Computed values

r2SCAN+rVV10 run on Mg in place of Ga paired with Hf in place of Ga at the 180° domain wall on (10-10) in wurtzite GaN, the zigzag inversion boundary IDB*, charge 0, defect at (0.333, 0.667, 0) and (-0.333, 0.333, -0.5) of the non-polar parent's cell, one defect per 99 Å² of wall finished: shortest bond of Hf (in its preferred domain) = 2.01 Å, Bader charge of Hf (in its preferred domain) = 2.33 e
r2SCAN+rVV10 run on Hf dopant on the Zr site at the 180° (110) domain wall in orthorhombic Pca2_1 Hf0.5Zr0.5O2, with the tetragonal pattern reversed and the polar layers in register, cations ordered in planes that alternate along c, charge 0, defect at (0.5, 0, 0.5) of the non-polar parent's cell, one defect per 74 Å² of wall finished: shortest bond of Hf (at its best place at the wall) = 2.04 Å, Bader charge of Hf (at its best place at the wall) = 2.73 e, shortest bond of Hf (in its preferred domain) = 2.03 Å, Bader charge of Hf (in its preferred domain) = 2.73 e